{"formula": "Sc2Fe2CSn2", "sg": "C2/m", "case": "(010) surface plane, 5.1 Å film", "xc": "r2SCAN+rVV10", "WF [eV]": 3.8}
{"formula": "Ti6GaN", "sg": "R-3", "case": "(11-20) surface plane, 7.7 Å film", "xc": "HSE06", "remark": "doubtful: it includes the strain energy of another functional's geometry", "surface energy [J/m²]": 2.4}
{"formula": "Cr2Ag2SbS6", "sg": "C2/m", "xc": "PBEsol", "ΔE_f [eV/atom]": -0.4}
{"formula": "AgCu2", "sg": "Cm", "case": "substitutional iron impurity at the copper site (site 3 of 6), 1 in 24", "xc": "r2SCAN", "DOS within ~0.4 eV of E_F [states/eV per atom]": 0.320, "spin polarisation of the electronic states near the Fermi level [%]": -11.74, "total magnetic moment per cell [Bohr magnetons]": 3.068, "largest single-site spin moment (m_max) [Bohr magnetons]": 3.111}
{"formula": "Cs2NaCrF6", "sg": "Fm-3m", "case": "neutral cesium-site vacancy, 40-atom cell, from the pure elements", "xc": "r2SCAN", "remark": "doubtful", "formation energy [eV]": 5.0}
{"formula": "YAuSi", "sg": "P31m", "case": "neutral yttrium-site vacancy, 27-atom cell, from the pure elements", "xc": "HSE06", "remark": "doubtful: it includes the strain energy of another functional's geometry", "formation energy [eV]": 4.3}
{"formula": "La2Ag3InAl4", "sg": "P-4m2", "case": "neutral silver-on-lanthanum antisite, 30-atom cell, from the pure elements", "xc": "PET-OMAD-S (machine-learned potential)", "formation energy [eV]": 2.9}
{"formula": "uranyl fluoride", "sg": "R-3m", "xc": "rVV10", "calculated E_g [eV]": 2.2}
{"formula": "Ti5Si", "sg": "R32", "case": "(10-10) surface plane, 4.3 Å film", "xc": "LDA", "WF [eV]": 3.8}
{"formula": "β-SrHN", "xc": "SG4", "remark": "doubtful: it includes the strain energy of another functional's geometry", "ΔE_f [eV/atom]": -0.7}
{"formula": "ordered Ta0.75Nb0.25W", "sg": "I4mm", "xc": "r2SCAN", "average volume per atom [Å³/atom]": 17}
{"formula": "dihafnium sulfide", "sg": "P6_3/mmc", "case": "(11-20) surface plane, 6.7 Å film", "xc": "BEEF-vdW", "WF [eV]": 3.7}
{"formula": "α-strontium metasilicate", "case": "substitutional lutetium impurity at the strontium site (site 2 of 2), 1 in 6", "xc": "optB88-vdW", "remark": "doubtful: it includes the strain energy of another functional's geometry", "substitutional energy [eV]": 2.1}
{"formula": "Nb4O5", "sg": "P4_2/nmc", "xc": "HSE06", "calculated E_g [eV]": 0.0}
{"formula": "CsAuH3", "sg": "I4/mmm", "case": "(100) surface, 6.2 Å film", "xc": "HSE06", "film thickness (nucleus to nucleus) [Å]": 5.575, "minimum nearest-neighbour distance [Å]": 1.628}
{"formula": "Pt3Ni4", "sg": "R-3m", "case": "(11-20) surface plane, 6.6 Å film", "xc": "r2SCAN", "mean nearest-neighbour distance [Å]": 2.456, "film thickness (nucleus to nucleus) [Å]": 5.417, "minimum nearest-neighbour distance [Å]": 2.307}
{"formula": "ScInTe3", "sg": "Cmc2_1", "xc": "rVV10", "remark": "without LO-TO splitting", "top zone-centre optical mode [1/cm]": 217}
{"formula": "TiNb3Al12", "sg": "Im-3m", "xc": "vdW-DF", "DOS within ~0.4 eV of E_F [states/eV per atom]": 0.557}
{"formula": "potassium hexafluoronickelate(IV)", "sg": "Fm-3m", "xc": "PBEsol", "average volume per atom [Å³/atom]": 15}
{"formula": "MoNi4", "sg": "I4/m", "case": "(101) surface, 6.0 Å film", "xc": "PBEsol", "surface energy [J/m²]": 3.2}
{"formula": "Fe13Ga3", "sg": "Amm2", "xc": "BEEF-vdW", "remark": "doubtful: it includes the strain energy of another functional's geometry", "ΔE_f [eV/atom]": -0.1}
{"formula": "Sc2Zr3Zn2", "sg": "R3m", "xc": "SevenNet-l3i5 (machine-learned potential)", "average volume per atom [Å³/atom]": 21}
{"formula": "Hf2In4Ga", "sg": "P4/mbm", "case": "(100) surface plane, 15.0 Å film", "xc": "OFR2", "DOS within ~0.2 eV of E_F [states/eV per atom]": 0.683}
{"formula": "AgNCO", "sg": "P2_1/m", "case": "substitutional ruthenium impurity at the silver site, 1 in 8", "xc": "r2SCAN+rVV10", "total magnetic moment per cell [Bohr magnetons]": 3}
{"formula": "scheelite-type BaWO4", "sg": "I41/a", "case": "Cu substituting for W, 25% Cu", "xc": "optB86b-vdW+U", "total magnetic moment per cell [Bohr magnetons]": 5, "largest single-site spin moment (m_max) [Bohr magnetons]": 0.986}
{"formula": "MgPt5Pd2", "sg": "C2/m", "xc": "SCAN+rVV10", "DOS within ~0.4 eV of E_F [states/eV per atom]": 0.861}
{"formula": "Hf3S4Se2", "sg": "P31m", "case": "ultrathin sheet, 4 layers", "xc": "vdW-DF3-opt2", "remark": "doubtful", "ionisation energy [eV]": 6.0}
{"formula": "VNi", "case": "(110) thin film, about 9 Å thick ({100} on the underlying cubic axes), with Pt for the outermost Ni", "xc": "TASK", "WF [eV]": 4.5}
{"formula": "CsAgRuBr3Cl3", "sg": "P1", "xc": "r2SCAN", "remark": "doubtful: it includes the strain energy of another functional's geometry", "enthalpy of mixing ΔH_mix from the P312 end members CsAgRuCl6 and CsAgRuBr6 [meV per atom]": -9.017}
{"formula": "IrAg2NiAl4", "sg": "Fmm2", "xc": "PBEsol+DMFT", "maximum dynamically screened moment of a d shell in the paramagnetic state [Bohr magnetons]": 0.043, "max. d-shell μ_inst [Bohr magnetons]": 0.933, "mass enhancement m*/m": 1.055}
{"formula": "TaWMo2Se8", "sg": "Cm", "case": "substitutional antimony impurity at the molybdenum site (site 1 of 2), 1 in 4", "xc": "LDA", "remark": "doubtful: it includes the strain energy of another functional's geometry", "substitutional energy [eV]": 4.3}
{"formula": "Nb3Au", "sg": "Pm-3n", "xc": "MGGAC", "DOS within ~0.4 eV of E_F [states/eV per atom]": 1.165}